4Hb-TaS<sub>2</sub>, Ca<sub>Ta</sub> (site 1 of 2), 1 in 12; vdW-DF-C09 (remark: doubtful: it includes the strain energy of another functional's geometry); ΔE<sub>sub</sub> 0.40 eV
Sc2N (R-3m), (11-20) surface, 6.4 Å film; GGA-PBEsol; work function 3.07 eV
RhCu<sub>4</sub>Al<sub>5</sub> intermetallic (P4/m), (1 1 0) surface plane, 4.6 Å film; GGA-PBEsol; γ<sub>surf</sub> 1.70 J/m^2
Pd<sub>3</sub>Al intermetallic (I4/mcm), Ge<sub>Al</sub>, 1 in 8; TM (remark: doubtful: it includes the strain energy of another functional's geometry); ΔE<sub>sub</sub> 0.47 eV
SrGe2As2, neutral As vacancy in a sheet, 35-atom cell; r²SCAN; net spin magnetic moment per cell 1 μB; maximum spin magnetic moment on a single atom 0.097 μB
RuCd2C6N6 (P-31m), P substituting for N, 1 in 18; DD-RSH-CAM; calculated largest gap near E<sub>F</sub> 4.753 eV; calculated gap between the highest occupied and lowest unoccupied levels 4.753 eV
MnFe<sub>2</sub>Ni intermetallic (P-6m2), (11-20) surface plane, 7.3 Å film; r²SCAN (remark: doubtful); γ<sub>surf</sub> 1.81 J/m^2
titanium zinc oxide (Ti<sub>2</sub>ZnO) (Cmcm), (0 0 1) surface plane, 8.2 Å film; GGA-PBEsol; work function 3.66 eV
Zr<sub>3</sub>NiCu<sub>2</sub>Al<sub>3</sub> intermetallic (P-62m), (10-10) surface plane, 11.2 Å film; SevenNet-l3i5 (machine-learned potential); γ<sub>surf</sub> 1.71 J/m^2
Mg<sub>4</sub>MnSTe<sub>4</sub>(1 0 0) surface (I-4), 19.7 Å film; HISS; maximum spin magnetic moment on a single atom 4.598 μB
yttrium manganese silicide (YMnSi) (Pnma), neutral Mn<sub>i</sub>, 24-atom cell; r²SCAN; largest atomic shift in the host crystal 0.963 Å
BaPt<sub>2</sub>Al<sub>2</sub> intermetallic (P4/nmm), (1 0 0) surface plane, 4.4 Å film; r2SCAN+SOC; work function 3.01 eV
TiTaAl<sub>4</sub> intermetallic (Cmcm), (0 1 0) surface plane, 6.1 Å film; GGA-PBEsol; γ<sub>surf</sub> 1.95 J/m^2
magnesium cadmium telluride (Mg<sub>2</sub>Cd<sub>3</sub>Te<sub>5</sub>) (I-4m2), (1 0 0) surface plane, 6.9 Å film; HSE; IP 5.85 eV
Ta3WS7Se (Cm), neutral Ta vacancy (site 3 of 3), 36-atom cell, from the pure elements; r²SCAN (remark: doubtful: it includes the strain energy of another functional's geometry); E<sub>form</sub> 5.93 eV
NbW3S3Se5 (Pm), P substituting for S (site 2 of 3), 1 in 6; r2SCAN+rVV10; unit-cell edge length a 5.719 Å; lattice parameter b 3.306 Å; c lattice constant 12.70 Å; avg. dopant–NN distance (3 neighbors) 2.421 Å; change in cell volume per atom -0.317 %
WCo8 (I4/mmm); MACE-MPA-0 (machine-learned potential); bulk modulus B<sub>0</sub> 219 GPa
Zr<sub>2</sub>In intermetallic (Cmcm); GGA-PBEsol; volume 21.6 Å3/atom
AlB2-type NbB2 (P6/mmm); GGA-PBEsol; average DOS within approximately ±0.4 eV of the Fermi level 0.334 states/eV per atom
rubidium lithium zinc selenide (RbLiZnSe<sub>2</sub>) (I-4m2), neutral V<sub>Zn</sub>, 25-atom cell; r2SCAN+D3(BJ)-ATM; net spin magnetic moment per cell 1.997 μB; maximum spin magnetic moment on a single atom 0.173 μB
niobium molybdenum vanadium sulfide (Nb<sub>2</sub>MoVS<sub>8</sub>) (P-6m2), Sb<sub>S</sub> (site 1 of 4), 12.5% Sb; r2SCAN+D3(BJ); average DOS within approximately ±0.4 eV of the Fermi level 0.301 states/eV per atom; near-E<sub>F</sub> spin polarization -25.86 %; net spin magnetic moment per cell 1.751 μB; maximum spin magnetic moment on a single atom 0.975 μB
strontium magnesium vanadium oxide (SrMg<sub>2</sub>V<sub>2</sub>O<sub>8</sub>) (R3m); HSE; calculated E<sub>g</sub> 4.47 eV
barium manganese platinum oxide (BaMnPtO<sub>6</sub>) (P312); r²SCAN; volume 14.4 Å3/atom
β-Li<sub>3</sub>TaO<sub>4</sub>, Pt<sub>Li</sub> (site 3 of 3), 1 in 12; BEEF-vdW; net spin magnetic moment per cell 0.999 μB; maximum spin magnetic moment on a single atom 0.665 μB
mercury cadmium telluride (Hg<sub>3</sub>CdTe<sub>4</sub>) (Pc); BEEF-vdW; formation energy from the elements -0.14 eV/atom
Sc2Zr3Zn2 (R3m), (11-20) surface, 9.5 Å film; GGA-PBEsol; γ<sub>surf</sub> 1.59 J/m^2
In<sub>3</sub>Al<sub>4</sub>P<sub>6</sub>As (Cm), Pb<sub>Al</sub> (site 3 of 4), 1 in 12; DFT-LDA (remark: doubtful: it includes the strain energy of another functional's geometry); ΔE<sub>sub</sub> 2.19 eV
Sr<sub>2</sub>Si<sub>2</sub>S<sub>5</sub>O (I4/mmm); r²SCAN; average DOS within approximately ±0.4 eV of the Fermi level 0.333 states/eV per atom
Hf3Zr2Ge3 (P63/mcm), Sc substituting for Zr, 1 in 8; r²SCAN; unit-cell edge length a 7.999 Å; c lattice constant 5.564 Å; avg. dopant–NN distance (8 neighbors) 2.819 Å; change in cell volume per atom -0.197 %
BaIrIn2 (Cmcm), (001) surface, 8.1 Å film; r²SCAN; γ<sub>surf</sub> 0.81 J/m^2
GeSi<sub>7</sub>C<sub>2</sub> (R3m), neutral C<sub>i</sub>, 30-atom cell, from the pure elements; r²SCAN; E<sub>form</sub> 2.43 eV
Hf<sub>4</sub>IrZn<sub>3</sub> intermetallic (Pmmm), neutral V<sub>Hf</sub> (next to 6 Hf, 2 Ir and 6 Zn), 32-atom cell; rev-vdW-DF2; average DOS within approximately ±0.4 eV of the Fermi level 0.527 states/eV per atom